{"formula": "C13H12ClN3O4", "sg": "C2/c", "xc": "HSE", "calculated least direct gap [eV]": 2.51, "calculated band gap with spin-orbit coupling [eV]": 2.50}
{"formula": "C16H10FNOS", "sg": "P-1, triclinic", "xc": "r2SCAN+rVV10", "hole mass (at 6° from b) [m_e]": 2.4, "hole mass (at 8° from the normal to the ab plane) [m_e]": 10, "hole mass (at 8° from the normal to the bc plane) [m_e]": 17}